DFT results

CH2CH* + O* → C2H2* + OH* on Rh(111) was studied in rev-vdW-DF2 (remark: this method missed its lab check; a lower path, on which other bonds change too, may exist), where its activation barrier from the separately adsorbed reactants equals 1.15 eV. Within rev-vdW-DF2, the reaction Al(C2H5)* + H* → Al* + C2H6* on Al-terminated γ-TiAl(110) (remark: this method missed its lab check) is found to have an activation barrier from the separately adsorbed reactants of 2.12 eV. Ir(CH2CHCH2)* + O* → Ir(CH2CHCH)* + OH* on Ir(211) was studied in optB88-vdW//rev-vdW-DF2 (remark: the same calculation in rev-vdW-DF2 missed its lab check), where its activation barrier from the separately adsorbed reactants equals 1.48 eV. the formation of MoI* and HI* from MoI2* and H* on Si-terminated MoSi2(10-11) (hexagonal phase) was studied in RPBE//rev-vdW-DF2 (remark: the saddle is only one stage's, and another may be higher; DFT didn't follow the whole path), where its activation barrier from the separately adsorbed reactants equals 1.45 eV. the surface reaction NH3* + Cl* → NH2* + HCl* on the Al-terminated Al3Ti(110) surface was studied in optB88-vdW//rev-vdW-DF2 (remark: the same calculation in rev-vdW-DF2 missed its lab check; a lower minimum lies just before the saddle), where its activation barrier from the separately adsorbed reactants equals 1.38 eV. Within optB88-vdW//rev-vdW-DF2, CH3N(C)CH3* + O* → CH3N(C)CH2* + OH* on W(110) (remark: the same calculation in rev-vdW-DF2 missed its lab check) is found to have an activation barrier from the separately adsorbed reactants of 1.49 eV. Within RPBE//rev-vdW-DF2, the elementary step NH3* + I* → NH2* + HI* on Hf/N-terminated HfN(100) (remark: the program warned about an electronic state; a lower path, on which other bonds change too, may exist; freeing the products takes more than this barrier; a lower minimum lies just before the saddle; probably too high; only an estimate, as no saddle converged; a reactant or product has no intact minimum) is found to have an activation barrier from the separately adsorbed reactants of 2.24 eV. Within rev-vdW-DF2, the reaction MoCp(CO)2(NO)* + H* → Mo(CO)2(NO)* + CpH* on Mo(321) (remark: this method missed its lab check; only an estimate, as no saddle converged; further bonds break past the saddle) is found to have an activation barrier from the separately adsorbed reactants of 1.33 eV. Within rev-vdW-DF2, the step in which adsorbed AlH(CH3)2Br and adsorbed ScBr2 react to give adsorbed Al(CH3)2Br and adsorbed ScHBr2 on Al/Sc-terminated Al3Sc(111) (remark: this method missed its lab check; the saddle is only one stage's, and another may be higher; the barrier may be too low, as DFT didn't follow the whole path; DFT didn't follow the whole path; the top lies below the separated reactants or products) is found to have an activation barrier from the separately adsorbed reactants of -0.04 eV. the reaction CoCl2* + BH2* → CoCl* + BH2Cl* on Co(0001) was studied in optB88-vdW//rev-vdW-DF2 (remark: the same calculation in rev-vdW-DF2 missed its lab check; the saddle is only one stage's, and another may be higher; DFT didn't follow the whole path), where its activation barrier from the separately adsorbed reactants equals 0.54 eV. Within optB88-vdW//rev-vdW-DF2, the reaction CHCHCHCHC* + O* → CHCCHCHC* + OH* on Ru(10-11) (remark: the same calculation in rev-vdW-DF2 missed its lab check) is found to have an activation barrier from the separately adsorbed reactants of 1.73 eV. the surface reaction Ta(CH3)3Cl2* + Al(CH3)2Cl* ⟶ Ta(CH3)3Cl* + Al(CH3)2Cl2* on the Al-terminated Al3Ta(110) slab was studied in rev-vdW-DF2 (remark: this method missed its lab check; an adsorbed state has a lower form, perhaps behind a barrier; only an estimate, as no saddle converged; further bonds break past the saddle), where its activation barrier from the separately adsorbed reactants equals 1.05 eV. Within rev-vdW-DF2, the reaction IrCl(CO)3* + Si* → Ir(CO)3* + SiCl* on Si-terminated IrSi(011) (axes b < a < c) (remark: this method missed its lab check) is found to have an activation barrier from the separately adsorbed reactants of 0.73 eV. Within optB88-vdW//rev-vdW-DF2, the surface reaction RuO3(OH)* + H* → RuO3* + H2O* on the Al-terminated RuAl(100) surface (remark: the same calculation in rev-vdW-DF2 missed its lab check; a much lower path may exist; probably too high; only an estimate, as no saddle converged) is found to have an activation barrier from the separately adsorbed reactants of 2.38 eV. the reaction CH* + O* → OH* + C* on Ni(111) was studied in RPBE//rev-vdW-DF2, where its activation barrier from the separately adsorbed reactants equals 1.88 eV. Within RPBE//rev-vdW-DF2, the reaction TiCpCl3* + H* → TiCl3* + CpH* on Si-terminated C49-TiSi2(021) (axes a < c < b) (remark: only an estimate, as no saddle converged) is found to have an activation barrier from the separately adsorbed reactants of 1.51 eV. Within RPBE//rev-vdW-DF2, the reaction NbCl5* + Si* → NbCl4* + SiCl* on Si-terminated NbSi2(10-12) (remark: the saddle has no imaginary mode on a rigid slab) is found to have an activation barrier from the separately adsorbed reactants of 1.40 eV. Within rev-vdW-DF2, the reaction Co(iPr-amd)* + H* → Co* + HiPr-amd* on Al/Co-terminated CoAl(110) (HiPr-amd: N,N'-diisopropylacetamidine, iPr-amd: N,N'-diisopropylacetamidinate) (remark: this method missed its lab check; the program warned about an electronic state; the saddle is only one stage's, and another may be higher; DFT didn't follow the whole path) is found to have an activation barrier from the separately adsorbed reactants of 1.54 eV. Within rev-vdW-DF2, the conversion of MoO2(NH2)Cl2* and H* to MoO2(NH2)Cl* and HCl* on the mixed Mo–N termination of β-Mo2N(001) (remark: this method missed its lab check; close to its periodic image, so may depend on the cell's size; only an estimate, as no saddle converged) is found to have an activation barrier from the separately adsorbed reactants of 1.69 eV. CH2C(O)CHO* + O* → CH2C(O)CO* + OH* on Cu(111) was studied in optB88-vdW//rev-vdW-DF2 (remark: the same calculation in rev-vdW-DF2 missed its lab check), where its activation barrier from the separately adsorbed reactants equals 1.30 eV. the reaction NiCl2* + Si* → NiCl* + SiCl* on Si-terminated NiSi2(111) was studied in r2SCAN+rVV10//rev-vdW-DF2 (remark: the same calculation in rev-vdW-DF2 missed its lab check; the path may rise further; the barrier may be too low, as DFT didn't follow the whole path; a lower minimum lies just before the saddle; only an estimate, as no saddle converged), where its activation barrier from the separately adsorbed reactants equals 0.09 eV. the surface reaction Ta(CH3O)2* + H* → Ta(CH3O)* + CH3OH* on the Si-terminated TaSi2(10-12) surface was studied in r2SCAN+rVV10//rev-vdW-DF2 (remark: the same calculation in rev-vdW-DF2 missed its lab check; a lower path, on which other bonds change too, may exist), where its activation barrier from the separately adsorbed reactants equals 1.86 eV. Within rev-vdW-DF2, the elementary step IrF2* + H* → IrF* + HF* on Al/Ir-terminated IrAl(110) (remark: this method missed its lab check; the surface itself rearranges; a lower path, on which other bonds change too, may exist; only an estimate, as no saddle converged; further bonds break past the saddle) is found to have an activation barrier from the separately adsorbed reactants of 1.36 eV. Within rev-vdW-DF2, the reaction Mo(OH)* + H* → Mo* + H2O* on Si-terminated Mo3Si(110) (remark: this method missed its lab check; the saddle is only one stage's, and another may be higher; DFT didn't follow the whole path) is found to have an activation barrier from the separately adsorbed reactants of 1.78 eV. Within RPBE//rev-vdW-DF2, TaF2* + H* → TaF* + HF* on the N-terminated ε-TaN(10-11) surface (remark: freeing the products takes more than this barrier; only an estimate, as no saddle converged; a reactant or product has no intact minimum) is found to have an activation barrier from the separately adsorbed reactants of 2.52 eV. Within rev-vdW-DF2, the elementary step Ti(NH)Br2* + H* → Ti(NH)Br* + HBr* on N/Ti-terminated TiN(100) (remark: this method missed its lab check; freeing the products takes more than this barrier; only an estimate, as no saddle converged; a reactant or product has no intact minimum) is found to have an activation barrier from the separately adsorbed reactants of 2.31 eV. the reaction Rh(acac)(CO)2* + H* → Rh(CO)2* + Hacac* on Si-terminated MnP-type RhSi(011) (axes b < a < c) (Hacac: acetylacetone (enol), acac: acetylacetonate) was studied in RPBE//rev-vdW-DF2 (remark: only an estimate, as no saddle converged), where its activation barrier from the separately adsorbed reactants equals 0.69 eV. Within rev-vdW-DF2, the reaction CuI* + H* → Cu* + HI* on Al-terminated θ-CuAl2(001) (remark: this method missed its lab check; a lower path, on which other bonds change too, may exist; only an estimate, as no saddle converged) is found to have an activation barrier from the separately adsorbed reactants of 1.81 eV. MoF(ads) + H(ads) → Mo(ads) + HF(ads) on Si-terminated Mo5Si3(110) was studied in RPBE//rev-vdW-DF2 (remark: the saddle is only one stage's, and another may be higher; DFT didn't follow the whole path; the saddle is mainly another motion than the bond's breaking), where its activation barrier from the separately adsorbed reactants equals 2.21 eV.